First-principles data

Q: What does DFT-r2SCAN give for MgBeSe2 [I-42d]?
A: The vibrational frequency with the highest IR intensity is 422 1/cm, the infrared intensity I_IR of the strongest IR-active phonon is 467 km/mol, the ΣI_IR is 1709 km/mol and the highest polar longitudinal optical phonon frequency is 510 1/cm.